Calculated properties

Compound	Space group	Functional	Result
LiBF4·H2O	No. 52	r2SCAN	principal component of the electric field gradient at the boron site -0.071 ×10²¹ V/m²; B quadrupolar asymmetry parameter ηQ 0.98; magnitude of the B quadrupole coupling constant 0.070 MHz; frequency of the uppermost B NQR line 0.040 MHz; principal component of the electric field gradient at the oxygen site -14.5 ×10²¹ V/m²; O quadrupolar asymmetry parameter ηQ 0.81
YPt9Sn2	No. 123	r2SCAN	Bader volume averaged over Y sites 12.0 Å3; Bader volume averaged over Pt sites 17.8 Å3; Bader volume averaged over Sn sites 13.6 Å3
antiperovskite Ca3BiN	-	r2SCAN	per-atom electron population of the occupied Bi(6s) states 1.8; bismuth 6s band centre (filled states only, valence band top at zero) -10.52 eV; per-atom electron population of the occupied Bi(6p) states 4.9; bismuth 6p band centre (filled states only, valence band top at zero) -2.00 eV; per-atom electron population of the occupied N(2p) states 4.9; nitrogen 2p band centre (filled states only, valence band top at zero) -1.66 eV
Y2CrCoSi2C	No. 8	r2SCAN	(ρλ)_max (worst transport axis) 57.3 ×10⁻¹⁶ Ω m²; current spin polarization 73 %